We ran rev-vdW-DF2//r²SCAN+rVV10 on F/Si(111), coverage 10.4 F nm⁻², adsorbed on the clean 2×2 adatom/rest-atom reconstruction (1.53 nm² cell) (remark: a rebuilt layer, which a real surface needn't reach; r2SCAN+rVV10 missed its lab check on level shifts) and found that its shift of the vacuum level from the unmodified surface, relative to the potential deep in the slab is 1.54 eV.